Calculated properties

interstitial H near the interfaces of HfO₂ on an interfacial SiO₂ layer on Si(001), upper (001) Si/SiO₂ face, interface 1, 6.5 Å into Si, bonded to 2 Si (charge +1) or 1 Si (charge -1) by HISS (remark: one site in one model; a metastable level in HSE06; the same calculation in HSE06 missed its lab check) -> Et − Ev (0/-1), Si 0.97 eV